DFT results

When Ga2GeO5 (space group Pnnm) is calculated with r2SCAN+rVV10, the formation energy per atom is -2.02 eV/atom.
When K4NiGe4 (space group I-4) is calculated with r²SCAN, the formation energy per atom is -0.17 eV/atom.
We ran HSE06 on NaMn2AsTe (space group P4mm) and found that its formation energy per atom is -0.69 eV/atom.
When Cs2MnFeCl6 (space group C2/m) is calculated with r2SCAN+U, the formation energy per atom is -1.83 eV/atom.
When Ag2BaHg2O4 (space group P4/nbm) is calculated with PBE, the formation energy per atom is -0.83 eV/atom.
When KBa2CuO2Cl3 (space group P4/mmm) is calculated with r²SCAN, the formation energy per atom is -2.28 eV/atom.
When TiMnNi2Ga2 (space group P6_3/mmc) is calculated with PBE, the formation energy per atom is -0.40 eV/atom.
When Li7Pr2C (space group P4/nmm) is calculated with r2SCAN+rVV10, the formation energy per atom is 0.00 eV/atom.